Calculated properties

2H-Ag; WC+SOC; density of electronic states g(E) within roughly 0.2 eV on either side of the Fermi level 0.292 states/eV per atom; average Fermi velocity 13.03 10⁵ m/s
trigonal Sr₂MgH₆ (P3̄m1), neutral hydrogen vacancy defect, 27-atom cell; DFT (PBEsol); average outward displacement of the defect's nearest neighbors -0.034 Å; largest displacement of a host atom 0.087 Å